Cu(110) on top of Sr₂PdO₃(001); r2SCAN+rVV10; shortest distance across 1.94 Å; interface dipole 2.24 eV
Fm-3m NaCl(100) on Pnma SrZnO2(001); r2SCAN+rVV10; work of separation 0.642 J/m²; shortest distance across 2.18 Å; interface dipole -1.06 eV
CaF₂(111) on top of Al₄C₃(0001); r2SCAN+rVV10 with HSE06 band edges; valence offset (film less substrate) -6.12 eV; conduction offset (film less substrate) 1.23 eV
Pm-3m NiAl(111) on R-3c InF3(0001); r2SCAN+rVV10 with HSE06 band edges (remark: this method failed a lab check: a barrier's change between two metals on one substrate); electron barrier 0.169 eV; hole barrier 6.27 eV